DFT results

At the DFT-PBEsol level, Cs3SO4H (P-43m) (on the lattice of Cs3SO4F) shows a m$_h$* (harmonic average over directions) of 0.487 mₑ, a modulus of rigidity (Hill average) of 12.03 GPa, a Hill Young's modulus E$_H$ of 30.91 GPa, a stiffness matrix element C11 of 41.52 GPa and a stiffness matrix element C12 of 15.17 GPa.
According to GLLB-SC, monoclinic Cd$_4$Zn$_2$Se$_3$Te$_3$ (Cm, no. 8) has a m$_h$* (harmonic average over directions) of 0.209 mₑ.
At the DFT (LDA) level, monoclinic C$_{12}$Cl$_8$N$_4$O$_2$ (C2/m, no. 12) shows a m$_h$* (harmonic average over directions) of 2.134 mₑ.
At the r2SCAN+rVV10 level, monoclinic Pb$_4$Zn$_2$I$_{11}$Br (Pm, no. 6) shows a m$_h$* (harmonic average over directions) of 1.335 mₑ.
According to DFT-r2SCAN, rhombohedral Al$_6$InSb$_7$ (R3, no. 146) (using the InGa$_6$Sb$_7$ cell parameters) has a m$_h$* (harmonic average over directions) of 0.193 mₑ.
At the r2SCAN+SOC level, trigonal Ca$_2$AsI (P3m1, no. 156) (sheared by +1.12% between the [0001] and [1$\bar{1}$00] axes) (remark: doubtful) shows a m$_h$* (harmonic average over directions) of 1.058 mₑ.
According to DFT-PBEsol, tetragonal SnZrLaKO$_6$ (I$\bar{4}$, no. 82) (biaxially strained by -1% in the (110) plane) (remark: doubtful) has a m$_h$* (harmonic average over directions) of 1.662 mₑ.
According to DFT-r2SCAN, orthorhombic lanthanum tantalate (+3% [100] uniaxial strain, lateral dimensions fixed) (remark: doubtful) has a m$_h$* (harmonic average over directions) of 2.693 mₑ.